First-principles data

When the gas-phase electron-impact dissociative ionization TaOBr + e⁻ → O⁺ + TaBr + 2e⁻ is calculated with PBE0-D3(BJ)//ωB97X-D3(BJ) (remark: not checked against measurements; a ground state's spin is unsure), the E_th (thermochemical, 0 K) is 21.86 eV.
When an O vacancy (charge +1; the missing O was bonded to 2 In and 1 Ga; nearest metals In at 2.0 Å, In at 2.2 Å, Ga at 2.8 Å, Zn at 3.8 Å and Zn at 4.0 Å) in amorphous InGaZnO4 of low density (5.53 g/cm³) is calculated with r²SCAN (remark: not checked against measurements; a learned potential made the glass; this form is never the stable one in HSE06), the rms width of the whole ESR spectrum from In, Ga and H hyperfine coupling is 372.8 mT, the RMS field spread σ_B of the whole In, Ga and H EPR hyperfine pattern about its center of gravity (largest single-nucleus contribution excluded) is 67.2 mT and the participation ratio P of the spin distribution (~170-atom cell, whole cell = 1) is 0.042.
We ran LAK on r2SCAN geometries on an O atom (bonded to 2 In and 1 Zn; to 3 In and 1 Zn without the defect; 2.30 Å from the defect) at an O vacancy (charge +2; the missing O was bonded to 3 In and 1 Zn; nearest metals In at 2.5 Å, In at 2.5 Å, In at 2.6 Å, Zn at 2.7 Å and In at 3.3 Å) in amorphous In-Ga-Zn oxide (In:Ga:Zn = 10:1:1) (remark: such values missed their lab check; a learned potential made the glass) and found that its ¹⁷O NMR quadrupolar coupling parameter C_Q is 4.27 MHz.
We ran a mean-field microkinetic model on optB88-vdW//rev-vdW-DF2 (worse than guessing on published processes) on Ru deposition on an Ru(0001) substrate by thermal ALD with sequential exposures to Ru(1,3-C6H8)(CO)3 and HCOOH (doses: 10 Pa for 2 s then 100 Pa for 10 s, with 5 s purges, chd: 1,3-cyclohexadiene) (remark: this model missed its lab check; the model has no sink for the precursor's carbon, so any that stays limits growth; unlimited, CVD-like growth from an endless supply of gas, with solid C favoured) and found that its net Ru growth per cycle at 100 °C is 2.8 atoms/nm², its net Ru growth per cycle at 200 °C is 1900 atoms/nm², its net Ru growth per cycle at 300 °C is 70000 atoms/nm² and its net Ru growth per cycle at 400 °C is 120000 atoms/nm².
When SiHN(CH3)2* → SiN(CH3)2* + H* on Ni/Si-terminated NiSi(111) is calculated with rev-vdW-DF2 (remark: not checked against measurements), the reaction energy E_rxn, non-interacting separate adsorbates is -0.34 eV.
We ran RPBE//r2SCAN+rVV10 on the reaction Cu* + Cl* + CNCH3(g) → Cu vacancy + CuCl(CNCH3)(g) at a top Cu atom (originally bonded to 3 Cl) on CuCl(110) surface (A = 1.60 nm² per surface cell) (remark: not checked against measurements; the whole slab distorted, so it may not be the real surface) and found that its net reaction energy per atom removed is -0.65 eV.
We ran DD-RSH-CAM on Cu_Hf in baddeleyite-type hafnia (remark: less sure for a partly filled d or f shell; the carriers may be the host's own; a charge may not be stable; this method missed its lab check) and found that its (3+/1+) transition level above the valence band is 0.74 eV and its (3+/1+) transition level below the conduction band is 6.04 eV.
When a C atom (bonded to 3 H and Ga; one of 2 alike) of intact adsorbed GaMe3 on Mo(110), with half a layer of O in threefold hollows (2×1) (coverage 0.89 per nm²) is calculated with r2SCAN ΔSCF on r2SCAN+rVV10 geometries (remark: not checked against measurements; at best metastable, as a reacted form is lower), the ΔBE(C 1s) vs. C bonded to 3 H and Ga in GaMe3(g) (adsorbate-free surface work function added) is -1.11 eV, the initial-state part of the C 1s shift (relative to C bonded to 3 H and Ga in gaseous GaMe3, after adding the adsorbate-free surface's work function) is 0.54 eV and the final-state (screening) part of the C 1s shift (relative to C bonded to 3 H and Ga in gaseous GaMe3, after adding the adsorbate-free surface's work function) is -1.65 eV.
We ran r2SCAN+rVV10//rev-vdW-DF2 on the reaction Si3H8* + Cl* → SiH3SiH2SiH2* + HCl* on Si-terminated TaSi2(10-12) (remark: the same calculation in rev-vdW-DF2 missed its lab check; only an estimate, as no saddle converged; the top lies below the separated reactants or products) and found that its activation barrier with respect to the separately adsorbed reactants is 0.44 eV.
We ran HSE on Zn on Si's site next to a vacancy of Si in diamond cubic Si in Fd-3m (net spin 0 μB at charge 0 and 1 μB at charge -1) (remark: it has rearranged away from the named sites; such values missed their lab check) and found that its E_rel (q = 0, from the q = -1 geometry) is 0.04 eV, its Huang–Rhys factor S for relaxation in charge state 0 from the geometry of charge state -1 is 1.9, its ħω_eff, charge state q = 0, along the 0/-1 configuration coordinate is 22 meV, its E_rel (q = -1, from the q = 0 geometry) is 0.04 eV, its Huang–Rhys factor S for relaxation in charge state -1 from the geometry of charge state 0 is 1.8 and its ħω_eff, charge state q = -1, along the 0/-1 configuration coordinate is 21 meV.
When an O atom (bonded to 2 In and 1 Ga; to 2 In and 2 Ga without the defect; 2.73 Å from the defect) at interstitial H (charge -1; as a hydroxyl; nearest metals Ga at 2.4 Å, Ga at 2.4 Å, In at 2.5 Å, In at 2.6 Å and Ga at 3.0 Å) in amorphous ternary oxide containing indium and gallium in a mole ratio of 1 to 5 is calculated with r²SCAN (remark: such values missed their lab check; a learned potential made the glass; metals trap two of the electrons, and in HSE06 such forms are almost never as stable as charge +1), the ¹⁷O NMR quadrupolar coupling parameter C_Q is 4.74 MHz and the EFG asymmetry parameter η is 0.57.
We ran RPBE on Ni–vacancy pair on the Al sublattice in Ni2Al3 in P-3m1, no. 164 (remark: the same calculation in r2SCAN missed its lab check on diffusion in compounds; its lowest form is Ni vacancy plus 2 × Ni on Al's site; a lower path may exist) and found that its basal-plane migration energy is 1.24 eV, its Q⊥c (formation plus migration), stoichiometric crystal at 300 °C is 5.84 eV, its in-plane (basal) migration barrier E_m (reference: lowest metastable intermediate on the path) is 0.95 eV, its E_sp − E_unrec (⊥ c), saddle point minus unreconstructed defect is 1.01 eV, its E_m along c is 1.33 eV and its E_a of diffusion along [001], formation energy included, stoichiometric material at 300 °C is 5.94 eV.
We ran B2GP-PLYP-D3(BJ)//ωB97X-D3(BJ) on dissociative electron attachment to gas-phase GeCl2(NH2)2 yielding Cl⁻ and GeCl(NH2)2 (remark: not checked against measurements) and found that its E_th (thermochemical, 0 K) is 0.58 eV.
We ran r2SCAN-D4/SMD//B3LYP-D4 with no outer waters and a literature proton hydration energy on the aqueous half-reaction [Co(HO2)(H2O)5]²⁺ + e⁻ ⇌ [Co(HO2)(H2O)5]⁺ (ligand, in any protonation state: peroxide) (remark: the same calculation in ωB97M-V/SMD missed its lab check; the method's mean absolute error on like measurements is 0.26 V; a ligand is largely a radical, so the oxidation state is only formal) and found that its E°_red (vs. SHE) is 0.97 V.
We ran GGA-PBEsol on the band of the symmetric Ru-C stretch of CH bonded to two C and Ru (one mode per cell) at the reacting site after the step O-H* + RuCp2 → O-Ru(C5H5)* + CpH on OH-terminated α-cristobalite SiO2(101) with 4.9 single Si-OH groups per nm² (A_cell = 1.6 nm²) (remark: not checked against measurements; the product may have lower forms; less sure, as it couples to atoms that were held) and found that its integrated IR absorption intensity per cell, polarised along the surface normal is 9.2 km/mol.
When the (H_i–O_i) defect complex in beta-gallium(III) oxide (charge +1, at a 3-fold site of O, C1 symmetry, local vibrational mode: the 4th highest of 4, a bend or wag of H across its bond to O) is calculated with r²SCAN, the ¹⁶O → ¹⁸O isotope shift of the harmonic frequency for an O atom 1.01 Å from the defect H atom is -5.1 1/cm.
We ran r2SCAN on HSE06 geometries on Y on Si's site in β-Si3N4 in P63/m (charge +1, spin 1, about Cs symmetry) (remark: such values missed their lab check; not corrected for spin contamination) and found that its spin-spin contribution to the zero-field splitting D is 34271 MHz and its magnitude of the zero-field splitting parameter E (spin-spin contribution only) is 192 MHz.
We ran r²SCAN on F on C's site next to interstitial F in 4H-SiC in P63mc (in its lowest form at each charge) (remark: not checked against measurements) and found that its (1+/0) donor level above the valence band is 2.16 eV, its pressure dependence of the (+1/0) level above E_V, d(E_T − E_V)/dP is 5 meV/GPa and its rate of change with pressure of E_C − E_T for the (+1/0) level is -3 meV/GPa.
When the gas-phase ion-pair formation e⁻ + SnCl2(NMe2) → SnCl(NMe2)⁺ + Cl⁻ + e⁻ is calculated with B2GP-PLYP-D3(BJ)//ωB97X-D3(BJ) (remark: not checked against measurements; a structure keeps a stray imaginary mode), the E_th (thermochemical, 0 K) is 6.49 eV.
When Mo5Ge3 in I4/mcm, no. 140 (r2SCAN-relaxed structure) is calculated with r2SCAN+SOC + Boltzmann transport with a constant mean free path (remark: the same calculation in r2SCAN missed its lab check), the normal Hall coefficient at 295 K (low field along a, negative for n-type conduction) is -5.58 ×10⁻¹⁰ m³/C, the weak-field ordinary Hall constant at 295 K for a c-axis field (positive if hole-like) is 1.47 ×10⁻¹⁰ m³/C and the low-field ordinary Hall constant at 295 K, averaged over field directions (positive if hole-like) is -3.23 ×10⁻¹⁰ m³/C.
We ran PBE0-D3(BJ)//ωB97X-D3(BJ) on the electron-attachment-induced fragmentation of vapor-phase GeH3F into GeH2F⁻ and neutral H (remark: not checked against measurements) and found that its E_th (thermochemical, 0 K) is 1.47 eV.
When an N atom (bonded to 4 Ga at 1.94 to 1.96 Å; 5.9 Å into the Al0.25Ga0.75N from the interface at the N face (000-1) of Al0.25Ga0.75N) in a stack of Si3N4 on the polar faces of Al0.25Ga0.75N is calculated with HSE (remark: one small model of the interface), the IAO atomic charge of nitrogen in the electronic ground state is -0.85 e.
When the (C_O–F_O) defect complex in bixbyite indium(III) oxide in Ia-3, no. 206 (lowest formation energy configuration for each q) is calculated with r²SCAN (remark: not checked against measurements), the lowest principal value of the elastic dipole tensor for q = -1, E_F = E_VBM (positive = expansive) is 9.6 eV, the elastic dipole tensor, middle principal component, q = -1, E_F at VBM, positive if the defect expands the lattice is 10.8 eV and the most positive principal value of the elastic dipole tensor for charge state -1, Fermi level pinned at the VBM (positive for an expansive defect) is 12.7 eV.
We ran PBE0-D3(BJ)/SMD//B3LYP-D4 on the aqueous cleavage of the Si-O bond of Si(OH)3-OSi(OH)3 (a cluster model of SiO2) by HF2⁻ (2 further explicit waters, etchant at 1 mol/L, associative path) (remark: this method missed its lab check) and found that its Gibbs free energy barrier at 25 °C (largest rise from the reactants or any preceding minimum) is 50.5 kJ/mol and its log10 of the Eyring rate constant per bond (s⁻¹) at 25 °C and 1 M etchant is 3.9.
When the Pt(111)/w-Al0.67Sc0.33N(0001)/Pt(111) capacitor in short circuit (8 cation planes thick, ordered alloy with zigzag chains of the rarer cation, fcc Pt strained to fit the film, abrupt single-domain model, with 1/3 N removed for each outermost cation at its top interface, polarized away from the top interface) is calculated with LDA on r2SCAN+rVV10 geometries (remark: not checked against measurements; includes any change in the interface's reconstruction), the energy change from the stoichiometric interface (relative to N2 at 0 K, uncorrected) is 1.43 eV per N removed.
We ran r2SCAN+rVV10 on a proton bound to O at the 180° domain wall on (11-20) in R3c LiTaO3 (Y-wall, charge state +1, defect site (0.25, 0.625, 0.875) in rhombohedral coordinates of the non-polar reference structure, 81 Å² wall area per defect) (remark: not checked against measurements; a deeper place may be missing; uncorrected for its images' field, which can attract the wall) and found that its trapping energy of the defect at the domain wall, positive if attractive is 0.090 eV.
When gaseous InMe2(acac) (name: (acetylacetonato)dimethylindium) is calculated with ωB97M-V//ωB97X-D3(BJ), the cation energy change on optimisation from the neutral molecule's geometry is -0.48 eV.
We ran RPA@PBEsol//r2SCAN+rVV10 on HfCl4 adsorbed on bare bixbyite Y2O3(111) (coverage 0.52 per nm², intact) (remark: not checked against measurements; at best metastable, as a reacted form is lower in r2SCAN+rVV10) and found that its adsorption energy, defined as E(adsorbate/surface) − E(surface) − E(free adsorbate) is -3.61 eV.
When an In atom (bonded to 5 O at 2.04 to 2.32 Å) in amorphous In-Zn oxide (In:Zn = 1:1) (defect-free, quenched sample 1) is calculated with r²SCAN (remark: such values missed their lab check, which had only other elements; a learned potential made the glass), the ¹¹⁵In nuclear quadrupole coupling constant (C_Q) is -210 MHz and the EFG asymmetry parameter η is 0.67.
When inward diffusion of C at the Ru/Si-terminated CsCl-type RuSi(110) surface (C areal density 1.4 nm⁻², initial state: most stable surface site, final state: most stable subsurface site no deeper than 2.15 Å) is calculated with rev-vdW-DF2 + harmonic transition-state theory (remark: not checked against measurements), the rate constant at 200 °C expressed as log₁₀(k/s⁻¹) is 2.2, the rate constant at 300 °C expressed as log₁₀(k/s⁻¹) is 4.1 and the rate constant at 400 °C expressed as log₁₀(k/s⁻¹) is 5.4.
When the O–Ne pair (neutral atoms, isolated) (lowest unrestricted SCF solution located) is calculated with scalar-relativistic ωB97M-V (remark: unlike r2SCAN's), the N↑ − N↓ at 0.45 Å separation is 2 and the N↑ − N↓ at 1.5 Å separation is 0.00.
When the singly charged C4H3O4 anion in the aqueous phase (singlet, protonated at carboxyl O; ligand, in any protonation state: maleate) is calculated with B3LYP-D4/C-PCM with 12 explicit outer waters, the average number of hydrogen bonds donated to outer-sphere water molecules is 1 and the average number of hydrogen bonds accepted from outer-sphere water molecules is 6.3.